Compound & System & Theory & Remark & Oxygen-17 quadrupolar coupling C_Q [MHz] & Asymmetry parameter of the nuclear quadrupole interaction \\
\hline
low-density non-crystalline InGaZnO4 (mass density 4.75 g/cm³) & O atom (bonded to 2 In and 1 Zn at 1.90 to 2.03 Å), defect-free, quenched sample 2 & r²SCAN & such values missed their lab check; a learned potential made the glass & 5.43 & 0.51 \\